DFT results

Crystal & Symmetry & System & Functional & Remark & Result \\
\hline
ScZrRu2 (110) surface & Fm-3m, No. 225 & film thickness 6.8 Å & r²SCAN & - & density of states within about 0.2 eV of the Fermi level 0.985 states/eV per atom \\
Ba2Bi (100) surface & I4/mmm, No. 139 & film thickness 5.2 Å & PBEsol & - & density of states within about 0.2 eV of the Fermi level 1.624 states/eV per atom \\
Sc2Te & C2/m & (100) surface, 22.5 Å film & HSE12s & - & density of states within about 0.2 eV of the Fermi level 0.606 states/eV per atom \\
Nb2CoSi2 (010) surface & C2/m, No. 12 & film thickness 5.5 Å & r²SCAN & - & density of states within about 0.2 eV of the Fermi level 0.891 states/eV per atom \\
Sc5Cu4Al (110) surface & P4/mmm, No. 123 & film thickness 9.1 Å & PBEsol & - & density of states within about 0.2 eV of the Fermi level 0.924 states/eV per atom \\
BaSrPt (11-20) surface & P3m1, No. 156 & film thickness 6.6 Å & rev-vdW-DF2 & - & density of states within about 0.2 eV of the Fermi level 0.432 states/eV per atom \\
Mg4IrPtSi2 & P-6m2 & (11-20) surface, 4.2 Å film & rMS-RPBEl & - & density of states within about 0.2 eV of the Fermi level 0.557 states/eV per atom \\
TiRhPtZn (100) surface & I-4m2, No. 119 & film thickness 8.0 Å & HSE06 & - & density of states within about 0.2 eV of the Fermi level 0.568 states/eV per atom \\
Ni3In (311) surface & Pm-3m, No. 221 & film thickness 6.7 Å & PBEsol & - & density of states within about 0.2 eV of the Fermi level 1.213 states/eV per atom; spin polarisation near the Fermi level -47.04 %; largest spin moment on one atom 0.417 μB \\
MgLaY & I4mm & - & HSEsol & - & density of states within about 0.2 eV of the Fermi level 0.999 states/eV per atom; mean Fermi velocity 2.357 10⁵ m/s \\
TiRh2 (001) surface & Pnma, No. 62 & film thickness 15.6 Å & r²SCAN & - & density of states within about 0.2 eV of the Fermi level 0.635 states/eV per atom \\
Co2NiCu2 (10-11) surface & R-3m, No. 166 & film thickness 8.5 Å & r²SCAN & - & density of states within about 0.2 eV of the Fermi level 0.770 states/eV per atom; spin polarisation near the Fermi level -63.53 %; largest spin moment on one atom 2.059 μB \\
K3WS4 & I-43m, No. 217 & - & TASK & - & density of states within about 0.2 eV of the Fermi level 0.931 states/eV per atom \\
PuRu (110) surface & Pm-3m, No. 221 & film thickness 9.4 Å & WC & doubtful & density of states within about 0.2 eV of the Fermi level 2.721 states/eV per atom; spin polarisation near the Fermi level 73.95 %; largest spin moment on one atom 4.731 μB \\
IrCu2 & P-3m1, No. 164 & - & r2SCAN-L & - & density of states within about 0.2 eV of the Fermi level 0.702 states/eV per atom; mean Fermi velocity 4.156 10⁵ m/s \\
HfZr2STe5 & Cm, No. 8 & 2D sheet, N = 2 layers & r2SCAN+D3(BJ) & - & density of states within about 0.2 eV of the Fermi level 0.183 states/eV per atom \\
Ta2WMo3N4 & P4mm, No. 99 & - & HSE06 & - & density of states within about 0.2 eV of the Fermi level 0.235 states/eV per atom \\
YAgAl (11-20) surface & P-6m2, No. 187 & film thickness 11.4 Å & LDA & doubtful: the cells may differ in a second way, such as a distortion that only some of them made, so their differences needn't come from the stated change & density of states within about 0.2 eV of the Fermi level 0.777 states/eV per atom \\
AuCu2In4 & - & (100) film, about 11 Å thick (on the ordered crystal's own axes), with Ag for the outermost In & optB88-vdW & doubtful & density of states within about 0.2 eV of the Fermi level 0.439 states/eV per atom \\
MgV4AlC2 & P-6m2, No. 187 & - & r²SCAN & - & density of states within about 0.2 eV of the Fermi level 0.598 states/eV per atom \\
MgHfAs2 & R-3m & (11-20) surface, 11.4 Å film & PBEsol & - & density of states within about 0.2 eV of the Fermi level 0.148 states/eV per atom \\
Mo5Pt4 & I4/mmm & (110) surface, 11.8 Å film & HSE06 & - & density of states within about 0.2 eV of the Fermi level 0.729 states/eV per atom \\
PdCu (10-10) surface & R-3m, No. 166 & film thickness 9.3 Å & HSE06 & - & density of states within about 0.2 eV of the Fermi level 0.330 states/eV per atom \\
HfZrGa2 (110) surface & I41md, No. 109 & film thickness 5.4 Å & PBEsol & - & density of states within about 0.2 eV of the Fermi level 0.794 states/eV per atom \\